Hafnium at the zirconium position in monoclinic ZrTiIr in C2/m, no. 12 (1 in 12) was studied in r²SCAN+SOC (remark: doubtful: it includes the strain energy of another functional's geometry), where its substitution energy equals -0.02 eV.
Within r²SCAN+D3(BJ), bismuth at the tellurium position (site 1 of 4) in hexagonal ordered In0.25Al0.75Te in P6_3mc, no. 186 (1 in 24) is found to have a substitution energy of 1.74 eV.
Potassium at the bismuth position in rhombohedral Bi2Se3 in R-3m, no. 166 (1 in 14) was studied in PET-OMAD-S+D3(BJ) (machine-learned potential), where its substitution energy equals -0.30 eV.
Cadmium at the scandium position in monoclinic ScIn2GaN4 in Cm, no. 8 (1 in 4) was studied in DFT-r2SCAN, where its substitution energy equals 6.12 eV.
Iodine at the selenium position (site 4 of 7) in monoclinic Ta2Mo2SSe7 in Pm, no. 6 (1 in 14) was studied in optB88-vdW (remark: doubtful: it includes the strain energy of another functional's geometry), where its substitution energy equals 0.05 eV.
Within DFT (LDA), Se substituting for O in MgO2 in Pa-3 (1 in 32) (remark: doubtful: it includes the strain energy of another functional's geometry) is found to have a substitution energy of 3.65 eV.
Antimony at the titanium position in tetragonal Cs2Ag2TiS4 in P4_2/mcm, no. 132 (1 in 4) was studied in SCAN+rVV10 (remark: doubtful: it includes the strain energy of another functional's geometry), where its substitution energy equals 5.59 eV.
Within DFT-r2SCAN, zirconium at the titanium position in cubic TiVFeCo in F-43m, no. 216 (1 in 8) (remark: doubtful) is found to have a substitution energy of 0.80 eV.
Within MACE-MPA-0 (machine-learned potential), tellurium at the tin position in LN-type ZnSnO3 (1 in 8) is found to have a substitution energy of 2.53 eV.
Within DFT-HSE06, ruthenium at the rhodium position in trigonal KRhTe2 in P-3m1, no. 164 (1 in 9) (remark: doubtful: it includes the strain energy of another functional's geometry) is found to have a substitution energy of 1.39 eV.
Magnesium at the manganese position in tetragonal MnFeRh4Al2 in P4/mmm, no. 123 (1 in 4) was studied in BEEF-vdW (remark: doubtful: it includes the strain energy of another functional's geometry), where its substitution energy equals -0.54 eV.
A substitutional arsenic dopant in Pd (1 in 27) was studied in r²SCAN+SOC, where its substitution energy equals -1.18 eV.
Tin at the silicon position (site 5 of 5) in monoclinic Si5C7 in Pm, no. 6 (1 in 20) was studied in vdW-DF2 (remark: doubtful: it includes the strain energy of another functional's geometry), where its substitution energy equals 3.88 eV.
Palladium at the aluminum position in hexagonal AlB2 in P6/mmm, no. 191 (1 in 24) was studied in DFT-HSE06 (remark: doubtful), where its substitution energy equals 0.39 eV.
Selenium at the arsenic position in orthorhombic RbNaPtAs2 in Cmcm, no. 63 (1 in 16) was studied in optB88-vdW (remark: doubtful: it includes the strain energy of another functional's geometry), where its substitution energy equals -0.43 eV.
Within rMS-RPBEl, chlorine at the selenium position (site 1 of 5) in trigonal TaW3Se5Te3 in P3m1, no. 156 (1 in 15) (remark: doubtful: it includes the strain energy of another functional's geometry) is found to have a substitution energy of 1.31 eV.